First-principles data

With HSE, we obtain for the lanthanum-silicon pair (La_Hf–Si_Hf) in ferroelectric orthorhombic hafnium(IV) oxide (charge 0, spin 1/2, about C1 symmetry, nucleus: O with 1 O at 2.09 Å and 3 Hf at 2.14 to 2.23 Å, with the most spin) (remark: a lower, rearranged state exists; the electron may be partly the host's own) a principal ¹⁷O hyperfine value (smallest in size) of 27.3 MHz, a principal ¹⁷O hyperfine value (middle in size) of 28.0 MHz, a principal ¹⁷O hyperfine value (largest in size) of -276 MHz and a core-polarization part of the isotropic ¹⁷O hyperfine coupling of 86.6 MHz.